OH-terminated amorphous SiO₂ (4.1 OH nm⁻²), reaction O-H* + Hf(NO3)4 → O-Hf(NO3)3* + HNO3 at a full inhibitor layer of bis(dimethylamino)dimethylsilane (bound by SiMe2(NMe2)2 + H* → SiC4H12N* + C2H7N; 2.1 per nm²), less one molecule per cell,, cell footprint 1.45 nm²
functional: HSE06-D3(BJ)//r2SCAN+rVV10
remark: not checked against measurements; one patch of a glass that a learned potential made; the reference layer relaxed to a lower form; the slab has a lower form
transition-state energy (relative to the separated reactants): -0.49 eV
activation barrier (from the adsorbed state): 0.32 eV
shift of the transition-state energy by the inhibitor (inhibited less uninhibited surface, each at its best site): -0.14 eV
reaction energy (from the separated reactants to the adsorbed products): -0.50 eV
reaction energy (from the separated reactants to the separated products): -0.08 eV